The (100) surface of PbGeSSe [Pmn21] (4.1 Å film) was studied in revTPSS, where its EA equals 3.54 eV.
Within rev-vdW-DF2, a sheet of InAlSeTe [No. 156] (2-layer stack) (remark: doubtful) is found to have an EA of 4.32 eV.
A sheet of CdBiO₂Cl [No. 11] (layer count 1) was studied in HSE06@PBE, where its EA equals 3.53 eV.
Within HSE03, a (001) film of yttrium nitride (t ≈ 7 Å, outermost Y atoms replaced with Sc) is found to have an EA of 3.58 eV.
Va_Te (q = 0) (3-fold site) in a sheet of GeSb₂Se₂Te₂ (supercell of 28 atoms) was studied in revTPSS (remark: doubtful), where its EA equals 4.14 eV.
Within DFT (PBEsol), the (100) face of indium(I) iodide [No. 63] (thickness t = 4.7 Å) is found to have an EA of 3.55 eV.
The (010) face of ScAlN₂ [No. 12] (thickness t = 7.6 Å) was studied in DFT (PBEsol), where its EA equals 3.21 eV.
Within DFT (PBEsol), the (010) face of Sc₂InN₃ [No. 71] (thickness t = 9.2 Å) is found to have an EA of 2.97 eV.
Within WC, Al_Pb in a sheet of lead(II) oxide (25% Al-doped) (remark: doubtful) is found to have an EA of 2.15 eV.
Within DFT (PBEsol), the (001) face of lead selenite [No. 11] (thickness t = 6.4 Å) is found to have an EA of 2.22 eV.
The (001) face of indium(I) chloride [No. 63] (thickness t = 11.2 Å) was studied in HSE06@PBE, where its EA equals 3.11 eV.
The (110) face of thortveitite-type cadmium pyroarsenate (thickness t = 16.4 Å) was studied in PBEsol+D3(BJ), where its EA equals 5.32 eV.